DFT results

Within DD-r2SCAN, C on Si's site next to O on C's site in 4H-SiC in P63mc (in its lowest form at each charge) (remark: not checked against measurements) is found to have a lowest principal value of the force dipole tensor at defect charge q = +1, Fermi level at the top of the valence band (positive when it dilates the crystal) of -23.2 eV, an elastic dipole P_mid (intermediate eigenvalue, positive for outward expansion of the crystal), charge +1, E_F = VBM of -17.3 eV and a highest elastic dipole principal value for the defect with charge +1, Fermi level at the top of the valence band (expansion positive) of 5.5 eV.

Cr_Ga in monoclinic gallium sesquioxide (energetically preferred configuration in each charge state) was studied in DFT (r2SCAN) (remark: the supercell may bias an open shell's anisotropy; not checked against measurements), where its lowest principal value of the force dipole tensor at defect charge q = +1, Fermi level at the top of the valence band (positive when it dilates the crystal) equals -3.0 eV, its elastic dipole P_mid (intermediate eigenvalue, positive for outward expansion of the crystal), charge +1, E_F = VBM equals -2.0 eV and its highest elastic dipole principal value for the defect with charge +1, Fermi level at the top of the valence band (expansion positive) equals -1.3 eV.

Within DFT (r2SCAN), the (C_Si + O_N) complex in beta-trisilicon tetranitride in P63/m (energetically preferred configuration in each charge state) (remark: not checked against measurements) is found to have a lowest principal value of the force dipole tensor at defect charge q = -1, Fermi level at the top of the valence band (positive when it dilates the crystal) of -11.7 eV, an elastic dipole P_mid (intermediate eigenvalue, positive for outward expansion of the crystal), charge -1, E_F = VBM of -6.9 eV and a highest elastic dipole principal value for the defect with charge -1, Fermi level at the top of the valence band (expansion positive) of 3.0 eV.

Within DFT (r2SCAN), Cu_Si in c-elemental silicon (energetically preferred configuration in each charge state) is found to have a lowest principal value of the force dipole tensor at defect charge q = -2, Fermi level at the top of the valence band (positive when it dilates the crystal) of -6.7 eV, an elastic dipole P_mid (intermediate eigenvalue, positive for outward expansion of the crystal), charge -2, E_F = VBM of -0.3 eV and a highest elastic dipole principal value for the defect with charge -2, Fermi level at the top of the valence band (expansion positive) of -0.3 eV.

Within DD-r2SCAN, C_N in 2H-aluminium nitride (energetically preferred configuration in each charge state) (remark: not checked against measurements) is found to have a lowest eigenvalue of the elastic dipole tensor in charge state 0 (positive for lattice expansion) of 1.0 eV, a middle principal value of the elastic dipole tensor P_ij at q = 0 (positive = expands the crystal) of 7.8 eV and a largest eigenvalue of the defect force-dipole tensor at charge 0 (positive when the defect expands the lattice) of 7.8 eV.

Within DFT (r2SCAN), V_O in Si2N2O (disilicon dinitride oxide) in Cmc21 (energetically preferred configuration in each charge state) (remark: the supercell may bias an open shell's anisotropy; not checked against measurements) is found to have a lowest principal value of the force dipole tensor at defect charge q = -1, Fermi level at the top of the valence band (positive when it dilates the crystal) of -12.7 eV, an elastic dipole P_mid (intermediate eigenvalue, positive for outward expansion of the crystal), charge -1, E_F = VBM of -1.6 eV and a highest elastic dipole principal value for the defect with charge -1, Fermi level at the top of the valence band (expansion positive) of 1.2 eV.

The (Al_Zr + V_O) complex in monoclinic zirconium(IV) oxide in P21/c (energetically preferred configuration in each charge state) was studied in DD-r2SCAN (remark: not checked against measurements), where its lowest principal value of the force dipole tensor at defect charge q = -1, Fermi level at the top of the valence band (positive when it dilates the crystal) equals -15.0 eV, its elastic dipole P_mid (intermediate eigenvalue, positive for outward expansion of the crystal), charge -1, E_F = VBM equals -4.0 eV and its highest elastic dipole principal value for the defect with charge -1, Fermi level at the top of the valence band (expansion positive) equals -1.9 eV.

Within hybrid DFT (HSE06), Ag_Ga in wurtzite gallium mononitride (energetically preferred configuration in each charge state) (remark: not checked against measurements) is found to have a lowest eigenvalue of the elastic dipole tensor in charge state 0 (positive for lattice expansion) of 7.5 eV, a middle principal value of the elastic dipole tensor P_ij at q = 0 (positive = expands the crystal) of 7.7 eV and a largest eigenvalue of the defect force-dipole tensor at charge 0 (positive when the defect expands the lattice) of 12.3 eV.